Calculated properties

When a two-dimensional structure of monoclinic ZrSnS2Se2 [Pm] (3 layers) is calculated with LDA (remark: doubtful), the work function Φ is 6.30 eV.
As measured, MoC (phase not stated) has a work function of 3.8 eV. We ran PBEsol on cubic MoC(110) surface [F-43m] (4.9 Å film) and found that its work function Φ is 4.80 eV.
We ran PBEsol on the (10-10) surface of WCu5 [P6322] (7.7 Å film) and found that its work function Φ is 4.25 eV.
When a (100)-oriented slab of WMoSi4 (about 8 Å thick ({001} on the underlying tetragonal axes), with As for the outermost Si) is calculated with PBE, the work function Φ is 4.75 eV.
When orthorhombic Ti2HfCN2(010) surface [Immm] (6.6 Å film) is calculated with PBEsol, the work function Φ is 3.00 eV.
When the (100) surface of PdCu5 [C2/m] (6.3 Å film) is calculated with PBE, the work function Φ is 4.85 eV.
We ran r2SCAN on a S-for-P substitution (S(P)) in a sheet of BP (1 in 16) and found that its work function Φ is 4.07 eV.
We ran PBEsol on a neutral Te monovacancy (V(Te)) (next to 2 In and 1 Sb) in a sheet of InSbTe3 (20-atom cell) and found that its work function Φ is 4.66 eV.
As measured, TiC (Fm-3m) has a work function of 3.7 eV ((110) face). We ran PBEsol on the (110) surface of zinc-blende TiC [F-43m] (5.0 Å film) and found that its work function Φ is 3.52 eV.
We ran LDA on the (10-10) surface of NbSiC2 [P63mc] (13.7 Å film) and found that its work function Φ is 4.02 eV.
We ran WC on L10 NiCu(110) surface (10.5 Å film) and found that its work function Φ is 4.86 eV.
When rhombohedral PtCoO2(11-20) surface [R-3m] (7.0 Å film) is calculated with r²SCAN+rVV10, the work function Φ is 4.57 eV.
We ran LDA on a (11-20)-oriented slab of LuB2 (about 10 Å thick, with Sc for the outermost Lu) and found that its work function Φ is 3.95 eV.
Experimentally, MoSi2 (I4/mmm) has a work function of 4.5 eV. When beta-MoSi2(11-20) surface [P6222] (8.4 Å film) is calculated with LDA, the work function Φ is 4.78 eV.
When the (010) surface of Hf4CN [Cmmm] (3.8 Å film) is calculated with PBEsol, the work function Φ is 3.73 eV.
When a sheet of V2CO2 [I-4m2] (1 layer) is calculated with LDA, the work function Φ is 5.82 eV.
We ran PBE on monoclinic Hf3S4(001) surface [C2/m] (16.9 Å film) and found that its work function Φ is 3.44 eV.
We ran r2SCAN on the (11-20) surface of NiAgIn [P3m1] (8.9 Å film) and found that its work function Φ is 4.44 eV.
When the (11-20) surface of CoPdNi [P3m1] (6.6 Å film) is calculated with r2SCAN, the work function Φ is 4.44 eV.
We ran LDA on a sheet of TaWMoS6 [Cm] (2 layers) and found that its work function Φ is 6.07 eV.
In experiments on TiSi2 (Fddd), the work function is 3.95 eV. When the (100) surface of C54 TiSi2 [Fddd] (3.6 Å film) is calculated with r2SCAN, the work function Φ is 3.93 eV.
Experiment gives the (001) surface of Au (Fm-3m) a work function of 5.47 eV (fcc, single crystal, (001) face). We ran optB88-vdW on fcc Au(001) surface (6.1 Å film) and found that its work function Φ is 5.48 eV.
We ran PBE+D3(BJ) on a sheet of HfVTe4 [P2/m] (2 layers) and found that its work function Φ is 4.84 eV.
When a two-dimensional structure of monoclinic TiSnSSe3 [Pm] (2 layers) is calculated with r²SCAN+D3(BJ) (remark: doubtful), the work function Φ is 5.96 eV.